Calculated properties

a free-standing (110) film of 8 cation layers cut from polar orthorhombic (Pca21) HfO2, polar axis c, 2×1 cell, bare by r2SCAN+rVV10 (remark: not checked against measurements; the k-mesh can miss a band edge) → EA (bulk band edge, mean of both faces) 1.24 eV
free-standing (-111) slab of monoclinic (P21/c) Hf0.5Zr0.5O2 with 8 cation layers, interleaved Hf and Zr planes, top and bottom surfaces each with 4 H2O adsorbed per 44 Å² cell by one-shot HSE06 on r2SCAN+rVV10 orbitals and geometries (remark: not checked against measurements; some molecules are loosely bound and turn easily; sensitive to the arrangement of H; the k-mesh can miss a band edge) → bulk-referenced EA on the higher-vacuum-level side of the slab 0.86 eV, electron affinity (EA) based on the bulk conduction band edge, on the side where the vacuum level is lower 0.81 eV
slab model of the orthorhombic Pca21 ZrO2 (010) surface (free-standing, 6 cation layers), polar axis ∥ c, 1 O_ads (peroxide)/27 Å² on each face by HSE06 on r2SCAN+rVV10 geometries (remark: not checked against measurements; the k-mesh can miss a band edge) → EA (bulk band edge, mean of both faces) 2.94 eV